Computed values

crystal  space group  system  functional  remark  result
intermetallic SrAg2Zn2(100) surface  P4/nmm, No. 129  slab thickness = 6.7 Å  DFT-PBEsol  -  density of electronic states g(E) within roughly 0.2 eV on either side of the Fermi level 0.419 states/eV per atom
Mg2Hf2Ti  I4/mmm  (110) surface, 8.5 Å film  DFT-HSE06  -  density of electronic states g(E) within roughly 0.2 eV on either side of the Fermi level 0.677 states/eV per atom
half-Heusler HfRuSb(110) surface  -  slab thickness = 13.2 Å  DFT-r2SCAN  -  density of electronic states g(E) within roughly 0.2 eV on either side of the Fermi level 0.886 states/eV per atom
Mn6Co5Pt  Immm  (001) surface, 6.1 Å film  DFT-r2SCAN  -  density of electronic states g(E) within roughly 0.2 eV on either side of the Fermi level 0.537 states/eV per atom; spin polarisation near the Fermi level -24.13 %; maximum atom-resolved spin moment 3.850 Bohr magnetons
MgY8S4 (magnesium yttrium sulfide)  I4/m, No. 87  (101) slab, slab thickness = 3.7 Å  DFT-PBEsol  -  density of electronic states g(E) within roughly 0.2 eV on either side of the Fermi level 1.484 states/eV per atom
TiMoN  P4/nmm  -  MS1  -  density of electronic states g(E) within roughly 0.2 eV on either side of the Fermi level 0.560 states/eV per atom
BaAg2Ge2 (barium silver germanide)  -  slab model of the (100) surface, thickness ~9 Å, Cd replacing the outermost Ag atoms  DFT-r2SCAN  doubtful  density of electronic states g(E) within roughly 0.2 eV on either side of the Fermi level 0.454 states/eV per atom
intermetallic CaCu4Zn2(101) surface  I4/mmm, No. 139  slab thickness = 7.8 Å  DFT-PBEsol  -  density of electronic states g(E) within roughly 0.2 eV on either side of the Fermi level 0.431 states/eV per atom